Calculated properties

| compound | case | method | remark | result |
|---|---|---|---|---|
| gas-phase reaction SiCl3(OtBu) → SiCl2(OtBu) + Cl | - | a collision-limit estimate on CCSD(T)//PBE0-D3(BJ) | not checked against measurements | log10 of an upper bound on the high-pressure rate constant in s⁻¹ (200 °C) -33.9; log10 of an upper bound on the high-pressure rate constant in s⁻¹ (300 °C) -25.0; log10 of an upper bound on the high-pressure rate constant in s⁻¹ (400 °C) -18.7 |
| gas-phase reaction InMe(NH2)2 → In(NH2)2 + Me | - | a collision-limit estimate on PBE0-D3(BJ) | not checked against measurements | log10 of an upper bound on the high-pressure rate constant in s⁻¹ (200 °C) -10.7; log10 of an upper bound on the high-pressure rate constant in s⁻¹ (300 °C) -5.7; log10 of an upper bound on the high-pressure rate constant in s⁻¹ (400 °C) -2.3 |
| gas-phase reaction [ScBr3]2 → 2 ScBr3 | - | a collision-limit estimate on ωB97M-V//PBE0-D3(BJ) | not checked against measurements | log10 of an upper bound on the high-pressure rate constant in s⁻¹ (200 °C) -2.0; log10 of an upper bound on the high-pressure rate constant in s⁻¹ (300 °C) 1.6; log10 of an upper bound on the high-pressure rate constant in s⁻¹ (400 °C) 4.2 |
| gas-phase reaction [InH2Br]2 → 2 InH2Br | - | a collision-limit estimate on CCSD(T)//PBE0-D3(BJ) | not checked against measurements | log10 of an upper bound on the high-pressure rate constant in s⁻¹ (200 °C) 4.1; log10 of an upper bound on the high-pressure rate constant in s⁻¹ (300 °C) 6.5; log10 of an upper bound on the high-pressure rate constant in s⁻¹ (400 °C) 8.1 |
| gas-phase reaction [VH4]2 → 2 VH4 | - | a collision-limit estimate on CCSD(T)//PBE0-D3(BJ) | not checked against measurements; a large T1 diagnostic; a species has a lower, rearranged form | log10 of an upper bound on the high-pressure rate constant in s⁻¹ (200 °C) -14.4; log10 of an upper bound on the high-pressure rate constant in s⁻¹ (300 °C) -8.8; log10 of an upper bound on the high-pressure rate constant in s⁻¹ (400 °C) -4.9 |
| the gas-phase reaction [GeCl2]2 → 2 GeCl2 | - | a collision-limit estimate on ωB97M(2)//PBE0-D3(BJ) | not checked against measurements | log10 of an upper bound on the high-pressure rate constant in s⁻¹ (200 °C) 10.4; log10 of an upper bound on the high-pressure rate constant in s⁻¹ (300 °C) 11.8; log10 of an upper bound on the high-pressure rate constant in s⁻¹ (400 °C) 12.7 |
| the gas-phase reaction ZnCl(NHiPr) → ZnCl + NHiPr | - | a collision-limit estimate on CCSD(T)//PBE0-D3(BJ) | not checked against measurements | log10 of an upper bound on the high-pressure rate constant in s⁻¹ (200 °C) -18.5; log10 of an upper bound on the high-pressure rate constant in s⁻¹ (300 °C) -12.0; log10 of an upper bound on the high-pressure rate constant in s⁻¹ (400 °C) -7.4 |
| gas-phase reaction Ti(NMe2)2(OiPr)2 → Ti(NMe2)(OiPr)2 + NMe2 | - | a collision-limit estimate on ωB97M(2)//PBE0-D3(BJ) | not checked against measurements | log10 of an upper bound on the high-pressure rate constant in s⁻¹ (200 °C) -14.1; log10 of an upper bound on the high-pressure rate constant in s⁻¹ (300 °C) -8.1; log10 of an upper bound on the high-pressure rate constant in s⁻¹ (400 °C) -3.9 |
| gas-phase reaction CoCp(cod) → Co(cod) + Cp | cod: 1,5-cyclooctadiene | a collision-limit estimate on r2SCAN-D4//PBE0-D3(BJ) | not checked against measurements | log10 of an upper bound on the high-pressure rate constant in s⁻¹ (200 °C) -22.9; log10 of an upper bound on the high-pressure rate constant in s⁻¹ (300 °C) -15.2; log10 of an upper bound on the high-pressure rate constant in s⁻¹ (400 °C) -9.9 |
| gas-phase reaction BHCl2 → BCl2 + H | - | a collision-limit estimate on r2SCAN-D4//PBE0-D3(BJ) | not checked against measurements | log10 of an upper bound on the high-pressure rate constant in s⁻¹ (200 °C) -29.0; log10 of an upper bound on the high-pressure rate constant in s⁻¹ (300 °C) -21.0; log10 of an upper bound on the high-pressure rate constant in s⁻¹ (400 °C) -15.4 |
| gas-phase reaction BF3(NHMe2) → BF3 + HNMe2 | - | a collision-limit estimate on PBE0-D3(BJ) | not checked against measurements | log10 of an upper bound on the high-pressure rate constant in s⁻¹ (200 °C) 5.9; log10 of an upper bound on the high-pressure rate constant in s⁻¹ (300 °C) 8.1; log10 of an upper bound on the high-pressure rate constant in s⁻¹ (400 °C) 9.6 |
| gas-phase reaction [TaCl5]2 → 2 TaCl5 | - | a collision-limit estimate on PBE0-D3(BJ) | not checked against measurements | log10 of an upper bound on the high-pressure rate constant in s⁻¹ (200 °C) 12.6 |